Within r²SCAN, As2NaO7Y (C2, No. 5) (+1% uniaxial strain parallel to [100]) (remark: doubtful: two programs disagree under PBEsol) is found to have a min. As–1NN distance of 1.662 Å.
Within HSE06, ordered In0.75Al0.25Sb0.5As0.5 (C2, No. 5) is found to have a min. As–1NN distance of 2.483 Å and a longest As–neighbour distance in the first coordination sphere of 2.667 Å.
Within r²SCAN, As3BaW (C2/m, No. 12) is found to have a min. As–1NN distance of 2.384 Å and a longest As–neighbour distance in the first coordination sphere of 2.580 Å.
Al3PAsSb (Cm) was studied in r²SCAN, where its min. As–1NN distance equals 2.462 Å and its longest As–neighbour distance in the first coordination sphere equals 2.476 Å.
Within r²SCAN, As2GaIn5Sb4 (C2, No. 5) is found to have a min. As–1NN distance of 2.533 Å and a longest As–neighbour distance in the first coordination sphere of 2.717 Å.
AsF4K (C2, No. 5) (+1.5% biaxial strain in (001), no Poisson relaxation) was studied in r²SCAN (remark: doubtful: two programs disagree under PBEsol), where its min. As–1NN distance equals 1.762 Å.